DFT results

compound	symmetry	system	functional	remark	result
low-density amorphous structure of InGaZnO$_{4}$ at 5.53 grams per cubic centimetre	-	10 non-hydroxyl O atoms (those within 4 Å of the defect) at interstitial H (charge -1; as a hydroxyl; nearest metals Ga at 2.4 Å, Zn at 2.5 Å, In at 3.1 Å, Ga at 3.4 Å and Zn at 3.6 Å)	r²SCAN	not checked against measurements; a learned potential made the glass; metals trap two of the electrons, and in HSE06 such forms are almost never as stable as charge +1; includes a lasting rearrangement of the glass; without the cell's charged background, about 0.2 eV higher per unit of positive charge	mean initial-state O 1s binding-energy shift (relative to the same atoms without the defect) 0.07 eV
gas-phase dissociative ionization e⁻ + BH(NHMe)2 → BH(NHMe) + NHMe⁺ (rearranged) + 2 e⁻	-	-	PBE0-D3(BJ)//ωB97X-D3(BJ)	not checked against measurements	thermochemical threshold energy at 0 K 11.18 eV
gas-phase dissociative ionization e⁻ + Zn(OH)(acac) → Zn(OH) + acac⁺ (rearranged) + 2 e⁻	-	acac: acetylacetonato	B2GP-PLYP-D3(BJ)//ωB97X-D3(BJ)	not checked against measurements	thermochemical threshold energy at 0 K 12.52 eV
Hf$_{0.5}$Zr$_{0.5}$O$_{2}$ in the tetragonal P42/nmc phase with 9.38% aluminum and 9.38% phosphorus substitution on the cation sublattice	-	stress-free, one quasi-random Hf13Zr13Al3P3O64 cell	PBEsol	not checked against measurements; the tetragonal cell is distorted, and is tetragonal only on average	shortest edge of the pseudocubic cell 4.963 Å; middle edge of the pseudocubic cell 5.089 Å; longest edge of the pseudocubic cell 5.162 Å
gas-phase reaction TiCp(NMe2)3 + HF → TiCpF(NMe2)2 + HNMe2	-	-	ωB97M-V//PBE0-D3(BJ)	not checked against measurements; the reactants first form a complex; the barrier from the reactants' complex may be much higher	activation enthalpy at 298 K (one step, from separated reactants) -34.6 kJ/mol; Gibbs energy of activation at 298 K and 1 bar (one step, from separated reactants) 16 kJ/mol; Gibbs energy of activation at 500 K and 1 bar (one step, from separated reactants) 51 kJ/mol; Gibbs energy of activation at 700 K and 1 bar (one step, from separated reactants) 86 kJ/mol
LiF(100)	-	reaction Li(Me2amd)* → Li vacancy + Li(Me2amd)(g) (Me2amd = N,N'-dimethylacetamidinate) at a top Li atom (originally bonded to 5 F), 1.18 nm² cell	HSE06-D3(BJ)//r2SCAN+rVV10	not checked against measurements	desorption energy of the etch product 2.68 eV
bare Ru(0001) surface	-	ordered monolayer of the phosphonic acid C8H19O3P (R-PO(OH)2 → RPO3* + H2, R = octyl), 3.97 molecules per nm², 1 per cell	optB88-vdW on rev-vdW-DF2 geometries	not checked against measurements; noisy by about 0.05 eV	work function of the uncoated surface 5.32 eV
wurtzite GaN with Mg on 16.7% of the cation sites and Nb on 8.33% of the cation sites	-	stress-free, one quasi-random Ga36Mg8Nb4N48 cell, lowest unconstrained path found for polarization reversal in 48 formula units	r2SCAN+rVV10	-	volume per cation site (at the transition state) 24.01 Å³; c/a ratio (at the transition state) 1.616; computed band gap (at the transition state) 1.6 eV
cyclo[C(CHCH)CHCHCHCH]* + O* → cyclo[C(CHC)CHCHCHCH]* + OH* on Mo(110)	-	-	harmonic transition-state theory on optB88-vdW//rev-vdW-DF2	the same calculation in rev-vdW-DF2 missed its lab check on barriers	log10 of the forward rate constant in s⁻¹ (200 °C, per site at unit coverages) -0.3; log10 of the forward rate constant in s⁻¹ (300 °C, per site at unit coverages) 2.0; log10 of the forward rate constant in s⁻¹ (400 °C, per site at unit coverages) 3.7; log10 of the backward rate constant in s⁻¹ (300 °C, per site at unit coverages) 9.6
bare Ir(111)	-	surface Ir atom (bonded to 2 H and 9 Ir; level with the adsorbate-free surface's top heavy atom) beside reacted trisilylamine (split into H3NSi3 (on Ir) and 6 × H (on Ir)), coverage 0.98 per nm²	r2SCAN ΔSCF on r2SCAN+rVV10 geometries	its lab check passed, but had no case like this; other products may be lower	core-level Ir 4f7/2 binding energy (from the Fermi level, calibrated to one measured line) 60.34 eV; core-level Ir 4f7/2 binding-energy shift (relative to the substrate's own line) -0.47 eV; initial-state part of the Ir 4f7/2 shift (relative to the substrate's own line) -0.48 eV; final-state (screening) part of the Ir 4f7/2 shift (relative to the substrate's own line) 0.01 eV
bare TaC(100)	-	etch step HCl(g) → Cl (on 1 Ta) + H (on 1 C) (HCl breaking its H-Cl bond), 1.29 nm² cell	r2SCAN+rVV10	not checked against measurements; no saddle was found	activation barrier (from the start of the path) 0.00 eV
H$_{2}$/β-Mo$_{2}$N(001) (mixed Mo/N termination)	-	-	rev-vdW-DF2	this method missed its lab check on binding energies	harmonic free energy of adsorption at 10 Pa (200 °C) 0.46 eV; harmonic free energy of adsorption at 10 Pa (300 °C) 0.66 eV; harmonic free energy of adsorption at 10 Pa (400 °C) 0.87 eV
Cu$_{2}$O(100) with bridging OH at an areal density of 5.6/nm², standing in for copper's native oxide	-	reaction O-[C3H9Si]* + Ru(EtCp)2 → O-Ru(EtCp)* + [C3H9Si]EtCp (Ru(EtCp)2 = bis(ethylcyclopentadienyl)ruthenium) at a full inhibitor layer of (dimethylamino)trimethylsilane (bound by SiMe3(NMe2) + H* → SiC3H9* + C2H7N; 2.8 per nm²), 1.43 nm² cell, gas at 10 Pa	transition-state theory on r2SCAN+rVV10	not checked against measurements; from a constrained structure, not a true saddle; the final products' energy is unknown; with estimated vibrations	log10 of the net rate per site in s⁻¹, ignoring competing reactions (150 °C) -59.1; log10 of the net rate per site in s⁻¹, ignoring competing reactions (250 °C) -47.9; log10 of the net rate per site in s⁻¹, ignoring competing reactions (350 °C) -40.2
an adlayer of atomic Cl on Rh(111)	-	1.01 nm² cell	rev-vdW-DF2	-	mean formation energy per adsorbate (8.9 per nm², against Cl2(g)) -1.76 eV; mean formation energy per adsorbate (10.9 per nm², against Cl2(g)) -1.49 eV; mean formation energy per adsorbate (11.9 per nm², against Cl2(g)) -1.40 eV
Ru/TiN(111) (Ti-terminated, clean), single adatom	-	-	transition-state theory on rev-vdW-DF2	the same calculation in r2SCAN+rVV10 missed its lab check on barriers; the program warned about an electronic state	rate per path of hopping in the easiest direction (25 °C) 1.3e+08 s⁻¹; rate per path of hopping in the easiest direction (100 °C) 9.1e+08 s⁻¹; rate per path of hopping in the easiest direction (250 °C) 8.1e+09 s⁻¹; rate per path of hopping in the easiest direction (400 °C) 2.7e+10 s⁻¹
pristine α-Al$_{2}$O$_{3}$(0001)	-	ordered monolayer of the phosphonic acid C12H11O3P (R-PO(OH)2 → RPO3H* + H*, R = biphenyl-4-yl, H* on a surface anion), 3.41 molecules per nm², 2 per cell	rev-vdW-DF2	not checked against measurements; protons moved, so the layer isn't quite the equation's product; includes a rearrangement of the surface	reaction energy per molecule (from the uncoated surface and the gas, negative if favourable) -4.09 eV; reaction energy per area (from the uncoated surface and the gas, negative if favourable) -13.9 eV/nm²
amorphous oxide with a metal composition of In:Ga:Zn = 2:2:1	-	O atom (bonded to 2 In, 1 Ga and 1 Zn; 3.23 Å from the defect) at interstitial H (charge -1; as a hydroxyl; nearest metals In at 2.5 Å, In at 2.7 Å, Ga at 2.8 Å, In at 2.8 Å and In at 2.9 Å)	r²SCAN	not checked against measurements; a learned potential made the glass; metals trap two of the electrons, and in HSE06 such forms are almost never as stable as charge +1; without the cell's charged background, about 0.2 eV higher per unit of positive charge; with the core hole its sign may differ	initial-state O 1s binding-energy shift (relative to its element's mean in the defect-free film) 1.10 eV; initial-state O 1s binding-energy shift (relative to the same atom without the defect) 0.28 eV
amorphous HfO$_{2}$ surface with an OH density of 6.7 nm⁻²	-	reaction Hf(MeCp)2Me(OMe) → Hf(MeCp)2(OMe)* + Me* (Hf(MeCp)2Me(OMe) = methoxo(methyl)bis(methylcyclopentadienyl)hafnium), 1.19 nm² cell, gas at 10 Pa	transition-state theory on r2SCAN+rVV10	this method missed its lab check on sticking probabilities; a lower path may exist; one patch of a glass that a learned potential made; other bonds change too; with estimated vibrations	log10 of the prefactor of the reaction from the adsorbed state in s⁻¹ (250 °C) 11.4; log10 of the rate constant of the reaction from the adsorbed state in s⁻¹ (250 °C) -4.2
gaseous Ta(OEt)	-	name: ethoxotantalum	ωB97M-V//ωB97X-D3(BJ)	not checked against measurements	vertical ionization energy 6.65 eV; vertical electron affinity 0.16 eV; adiabatic electron affinity 0.29 eV; anion vertical detachment energy 0.38 eV
amorphous indium-gallium oxide (1:5 In:Ga)	-	O atom (bonded to 3 Ga; 3.96 Å from the defect) at interstitial H (charge -1; as a hydroxyl; nearest metals Ga at 2.5 Å, In at 2.6 Å, Ga at 2.7 Å, Ga at 3.0 Å and Ga at 3.1 Å)	r²SCAN	not checked against measurements; a learned potential made the glass; metals trap two of the electrons, and in HSE06 such forms are almost never as stable as charge +1; without the cell's charged background, about 0.2 eV higher per unit of positive charge; with the core hole its sign may differ	initial-state O 1s binding-energy shift (relative to its element's mean in the defect-free film) 0.27 eV; initial-state O 1s binding-energy shift (relative to the same atom without the defect) 0.06 eV
Y,Nb-codoped polar orthorhombic ZrO$_{2}$ (Pca2₁) with 3.12% Y and 3.12% Nb on the cation sites	-	stress-free, one quasi-random Zr30YNbO64 cell, uniform polarization reversal with the polar and spacer layers swapping roles	r2SCAN+rVV10	this method missed its lab check; another path to the same state is lower; real films switch at far lower fields	intrinsic coercive field from the path's steepest slope (forward) 15.5 MV/cm; intrinsic coercive field from the path's steepest slope (backward) 15.6 MV/cm
the gas-phase reaction SeHF → Se + HF	-	-	transition-state theory on ωB97M(2)//PBE0-D3(BJ)	not checked against measurements; the products need a change of spin	log10 of the high-pressure rate constant in s⁻¹ (200 °C) -9.6; log10 of the high-pressure rate constant in s⁻¹ (300 °C) -5.5; log10 of the high-pressure rate constant in s⁻¹ (400 °C) -2.7
clean Cu(111) surface	-	Zr atom (bonded to 4 Br, and to 3 Cu of the surface) of intact adsorbed ZrBr4, coverage 1.14 per nm²	PBEsol ΔSCF on r2SCAN+rVV10 geometries	not checked against measurements; less sure for a transition metal in a compound	core-level Zr 3d5/2 binding-energy shift (relative to Zr bonded to 4 Br in gaseous ZrBr4, after adding the adsorbate-free surface's work function) -3.21 eV
Si	No. 227	30° Shockley partial dislocation with an Zn interstitial, Burgers vector 1/6⟨112⟩, line along ⟨110⟩, glide plane (111), core structure: glide set, with its core atoms paired along the line, one defect per 15.4 Å of line	HSE06 on r2SCAN geometries	the same calculation in r2SCAN missed its lab check	binding energy to the dislocation (positive if they attract, Fermi level 0.16 eV above the valence band) 0.89 eV; binding energy to the dislocation (positive if they attract, Fermi level 1.11 eV above the valence band) 1.54 eV